Simulation summary

We ran MEAM (force field) on Co$_4$Cu$_3$ (R$\bar{3}$m) and found that its volume is 11.4 Å^3/atom.